crystal & symmetry & system & functional & electron affinity [eV] \\
\hline
GaI2(100) surface & C2, #5 & slab thickness = 20.6 Å & r2SCAN+rVV10 & 3.89 \\